DFT results

Compound & Space group & Case & Functional & Remark & Result \\
\hline
amorphous phase of InGaZnO4 (270 K/ps quench) & - & O atom (bonded to 3 Ga; 2.94 Å from the defect) at an O vacancy holding two H (charge 0; as two H on metals; the missing O was bonded to 2 Ga and 1 Zn; nearest metals Zn at 1.8 Å, Ga at 2.0 Å, Ga at 2.2 Å, In at 3.6 Å and Zn at 3.7 Å) & HSE06 on r2SCAN geometries & such values missed their lab check; a learned potential made the glass; includes a lasting rearrangement of the glass & quadrupole coupling C_Q of ¹⁷O 6.52 MHz \\
zinc-blende gallium(III) phosphide & F-43m & O_P, charge -1, atom: P with 4 Ga at 2.35 to 2.76 Å, 3.3 Å from the defect & PBEsol ΔSCF on r2SCAN geometries & such values missed their lab check, which had only other elements & core-level P 2p binding-energy shift (relative to the perfect crystal) -0.58 eV \\
antipolar orthorhombic (Pbca) ZrO2 co-doped with 6.25 cat.% Lu and 6.25 cat.% Ta & - & 0 GPa, Zr28Lu2Ta2O64 quasirandom supercell, single configuration & r2SCAN meta-GGA & not checked against measurements & shortest edge of the pseudocubic cell 5.045 Å; middle edge of the pseudocubic cell 5.099 Å; longest edge of the pseudocubic cell 5.266 Å \\
the reaction Ru(tmm)(CO)2* → Ru(CO)2* + tmm* on Ru(0001) & - & tmm: trimethylenemethane & rev-vdW-DF2 & this method missed its lab check; the saddle has no imaginary mode on a rigid slab & activation barrier from the adsorbed reactant 0.55 eV \\
gas-phase dissociative ionization e⁻ + 1,3-C4F6 → CF2CFCCF2⁺ + F + 2 e⁻ & - & parent molecule: hexafluoro-1,3-butadiene & PBE0-D3(BJ)//ωB97X-D3(BJ) & - & thermochemical threshold energy at 0 K 12.85 eV \\
C (carbon) & Fd-3m & (Sn_C + H_i) complex, charge +1, atom: C with 4 C at 1.54 to 1.55 Å and 1 Sn at 2.57 Å, 1.8 Å from the defect & HSE06 ΔSCF on r2SCAN geometries & such values missed their lab check & core-level C 1s binding-energy shift (relative to the perfect crystal) 1.49 eV \\
bulk α-PbO2-type (Pbcn) SnO2 & - & - & one-shot HSE06 on r2SCAN+rVV10 orbitals and geometries & not checked against measurements & energy relative to the bulk rutile (P42/mnm) phase 59.5 meV per cation \\
densified amorphous SiO2 network & - & reaction Si-O + HF → Si-F + H-O of one molecule with one Si-O bond, for one representative 1.63 Å Si–O bond, attacked Si coordinated by 4 O, leaving O by 2 Si, Si–O–Si angle 131° & PBE0-D3(BJ) on r2SCAN+rVV10 geometries & not checked against measurements; the glass is a bond-switching model & energy of the molecule beside the bond before it reacts (relative to the free gas and the empty glass) -0.23 eV \\
Al3Sc & Pm-3m & Si on Al's site at the antiphase boundary on (111), with a shift of 1/2[1-10], relative to its site in the bulk & r2SCAN (VASP) & not checked against measurements & site energy (1.1 Å from the fault's middle, beside 8 Al and 4 Sc) -0.143 eV; site energy (1.1 Å from the fault's middle, beside 9 Al and 3 Sc) -0.009 eV; site energy (3.5 Å from the fault's middle, beside 4 Sc and 8 Al) -0.143 eV; site energy (10.6 Å from the fault's middle, beside 4 Sc and 8 Al) 0.003 eV \\
anatase-type TiO2 doped with 1 Ti-site Dy and 1 O-site F per 8 formula units & - & most stable of the configurations considered, cell and ions relaxed without stress, Cm (No. 8), a ≤ b along the ideal anatase axes & PBEsol on r2SCAN+rVV10 geometries & not checked against measurements; the anatase cell is probably only metastable & mean Born effective charge of O along a -2.83 e; mean Born effective charge of O along b -3.24 e; mean Born effective charge of O along c -2.81 e; mean Born effective charge of F along a -3.54 e; mean Born effective charge of F along b -0.88 e; mean Born effective charge of F along c -0.89 e \\
reaction Mo(CH2CHCH2)Cp(CO)2* → Mo(CH2CHCH2)(CO)2* + (Cp)* on Mo(110) precovered with 4.6 H per nm² & - & simulation cell of 1.75 nm² in the surface plane & harmonic transition-state theory on optB88-vdW//rev-vdW-DF2 & the same calculation in rev-vdW-DF2 missed its lab check on clean surfaces' barriers; a bond is so stretched that an adsorbate may be little more than its pieces; an adsorbed state may be short-lived; may be too fast, as any rise to the separated fragments isn't counted; DFT didn't follow the whole path & log10 of the forward rate constant in s⁻¹ (200 °C) -5.9; log10 of the forward rate constant in s⁻¹ (300 °C) -2.6; log10 of the forward rate constant in s⁻¹ (400 °C) -0.2 \\
scission of surface-bound Al(C2H5)I into surface-bound AlI and C2H5 on the Al termination of θ-CuAl2(001) & - & - & RPBE//rev-vdW-DF2 & - & activation barrier from the adsorbed reactant 0.60 eV \\
TiO2 (anatase, 8 f.u.) with Ti partially replaced by 1 Ga and 1 V & - & fully optimized lattice, most stable atomic arrangement found & DFT-LDA & the same calculation in r2SCAN+rVV10 missed its lab check; these methods wrongly put other TiO2 phases below rutile & energy relative to the rutile phase 2.5 meV per formula unit \\
o-HfO2 (Pca2₁, polar) & - & -3% biaxial strain in the (011) plane of the film & DFT-LDA & not checked against measurements & lattice constant a 5.027 Å; lattice constant b 4.992 Å; lattice constant c 4.988 Å \\
interstitial H near the a-Al2O3/a-InGaZn4O7 interface & - & 0.8 Å from interface 1 in a-Al2O3, bonded to 1 O for q = +1 and to 1 Ga for q = -1, EF at the VBM of a-InGaZn4O7, relative to H2 molecules & HSE06 hybrid DFT & one site in one model; includes a wider rearrangement of the stack; not checked against measurements & formation energy (charge -1) 3.35 eV \\
pristine α-Al2O3(0001) & - & reaction NH3 → NH2* + H* (dissociative adsorption), 1.37 nm² slab cell & r2SCAN+rVV10 & - & H-O distance at the transition state (a bond that the reaction forms) 1.07 Å; N-Al distance at the transition state (a bond that the reaction forms) 1.87 Å; H-N distance at the transition state (a bond that the reaction breaks) 1.68 Å; lower bound on the transition state's imaginary frequency 151 cm-1 \\
substitutional N at the Al site 2.7 Å below the Al-terminated γ-TiAl(110) surface & - & hkl relative to the 4-atom cell axes, relaxed N position is off-site & BEEF-vdW on rescaled rev-vdW-DF2 geometries & the same calculation in rev-vdW-DF2 missed its lab check on pure metals; metastable, as a structure with a displaced host atom lies lower & substitution energy (N taken from gaseous NH3 minus 3/2 H2, Al returned to solid Al) 0.95 eV; segregation energy (from the like site 5.5 Å deep, negative if this site is favored) -0.14 eV \\
gaseous Ir(CH2CHCHCH2)Cp & - & - & ωB97M-V//PBE0-D3(BJ) & - & ground-state spin multiplicity 1 \\
a bilayer of WSSe (S-W-Se from the bottom) on MoSe2 sliding from AbA BcB to AbA CaC stacking & - & sites lettered from the bottom, anions in capitals, strained to a common lattice & r2SCAN+rVV10 & not checked against measurements & interlayer binding energy (in AbA BcB stacking) 21.64 meV/Å²; sliding barrier (out of AbA BcB stacking) 17.30 meV per unit cell; sliding barrier per area (out of AbA BcB stacking) 1.872 meV/Å²; sliding barrier (out of AbA CaC stacking) 12.90 meV per unit cell; peak interlayer shear stress (out of AbA BcB stacking) 485 MPa \\
H3O⁺-mediated Hf–O bond hydrolysis in Hf(OH)2F–OHf(OH)3 (HfO2 cluster model) in aqueous solution & - & 3 additional explicit water molecules, 1 M etchant, hydrolysis & r2SCAN-D4/SMD//B3LYP-D4 & this method missed its lab check; includes the metal's uptake of water; the metal may hold too few waters; forms with a further bridge, which can be much lower, were left out & Gibbs energy of the reactant complex relative to the separated reactants (25 °C) -130.2 kJ/mol; Gibbs energy of the transition state relative to the separated reactants (Hf-O breaks, 25 °C) -71.6 kJ/mol; Gibbs energy of the product complex relative to the separated reactants (25 °C) -90.8 kJ/mol \\
dissociative attachment process e + TiHF → F + TiH⁻ in the gas phase & - & - & PBE0-D3(BJ)//ωB97X-D3(BJ) & not checked against measurements & thermochemical threshold energy at 0 K 5.60 eV \\
a-Ta2O5 with a surface OH coverage of 4.7 per nm² & - & HfCl4 adsorbed on a full inhibitor layer of acetylacetone (enol) (bound by Hacac + OH* → C5H7O2* + H2O; 3.1 per nm²), lateral cell area: 1.27 nm² & ωB97M-V//r2SCAN+rVV10 & not checked against measurements; one patch of a glass that a learned potential made; the slab has a lower form & molecular adsorption energy (negative if bound) -2.01 eV \\
0.463 at.% Sb-substituted Si (Fd-3m, impurity density 2.3×10²⁰ cm⁻³) & - & periodic arrangement of neutral dopant atoms, cell size and shape as in the undoped r2SCAN bulk & r2SCAN meta-GGA & - & mean linear lattice strain if the cell were freed 0.071 %; linear lattice strain per dopant density 3.11 Å³ \\
(01-12) surface of α-AlF3 at its pentacoordinate site & - & reaction Al* + 3 F* + 3 HCl(g) → Al vacancy + AlCl3(g) + 3 HF(g) at a top Al atom (originally bonded to 5 F), lateral cell area of 1.92 nm² & rev-vdW-DF2//r2SCAN+rVV10 & r2SCAN+rVV10 missed its lab check on which materials etch & overall reaction energy per atom removed 5.48 eV \\
Bi substituting for Ga in free-standing monolayer GaS & - & - & r2SCAN+rVV10 & not checked against measurements & formation energy when neutral (from solid Bi and solid Ga) 2.73 eV \\
amorphous Si3N4 with 4.3 NH2 and 4.3 NH per nm² & - & etch step (*N)3SiF + H2O(g) → (*N)2SiF(OH) + *NH (H2O breaking the Si-N back bond), starting geometry around one Si atom: Si-F bond of 1.59 Å, Si-N bonds of 1.73, 1.76 and 1.78 Å, in a cell of 1.16 nm² & HSE06-D3(BJ)//r2SCAN+rVV10 & not checked against measurements; one patch of a glass that a learned potential made; one site of one small amorphous model; the surface is metastable, as it has a lower form & adsorption energy before reaction (negative if bound) -0.63 eV \\
aqueous CH4S & - & singlet; ligand, in any protonation state: methanethiolate & B3LYP-D4/C-PCM with 12 explicit outer waters & - & mean number of hydrogen bonds donated to the outer waters 0.0; mean number of hydrogen bonds accepted from the outer waters 1 \\
an N dangling bond (backed by three Ga) near the interface of Al2O3 on GaN(0001) & - & 1.1 Å into the GaN from interface 2, the N face, (000-1), of GaN against Al2O3, total charge 0, reaction: N-H + H′2 → N-H′ + HH′ & r2SCAN+rVV10 & one path at one site in one model; not checked against measurements & energy of the initial state relative to the neutral passivated site alone and H2 in the gas 0.86 eV; energy of the transition state relative to the neutral passivated site alone and H2 in the gas 2.67 eV; energy of the final state relative to the neutral passivated site alone and H2 in the gas 0.86 eV \\
substitutional Sb at the Ir site 4.4 Å below the Al/Ir-terminated IrAl(110) surface & - & - & RPBE on rescaled rev-vdW-DF2 geometries & the same calculation in rev-vdW-DF2 missed its lab check on pure metals & substitution energy (Sb taken from gaseous SbH3 minus 3/2 H2, Ir returned to solid Ir) 3.63 eV \\
cubic perovskite strontium titanium oxide & - & P_Ti, growth conditions chosen to minimise the dopant's formation energy, chemical potentials of -0.18 eV (P) and -2.47 eV (Ti) referenced to the elements & r2SCAN with HSE06 band edges & not checked against measurements & formation energy with Fermi level at valence band top (charge +1) -0.20 eV; formation energy with Fermi level in mid gap 1.46 eV \\
C on Si's site near the interface of nitrided SiO2 on 4H-SiC(11-20) & - & 4-fold C-coordinated site in 4H-SiC, 6.8 Å away from interface 2 & r2SCAN meta-GGA & one site in one model; shallow levels aren't counted & stable charge across the gap of 4H-SiC 0.00 e \\
trivalent silicon defect bonded to two Si atoms and one O atom near the interface of La-doped HfO2/SiO2 on Si(001) & - & distance from interface 4 0.4 Å, within Si, underside (001) face adjoining SiO2 & HSE06 hybrid DFT & one site in one model; this method failed its lab check & vertical level above valence band of Si (charge -1 to 0) 0.58 eV; relaxation energy after the vertical transition (charge -1 to 0) 0.55 eV; mass-weighted displacement ΔQ between the charge states (0/-1) 3.3 amu^½ Å \\